According to HSE06 hybrid DFT, a Si vacancy near the interface of SiO2 on the polar faces of 4H-SiC (model 4) (6.4 Å into the 4H-SiC from interface 2, the C face, (000-1), of 4H-SiC against SiO2, at a site bonded to 4 C) (remark: one site in one model; this method missed its lab check) has an isotropic C-13 hyperfine coupling of the atom with the most spin (charge state -3) of 131.6 MHz.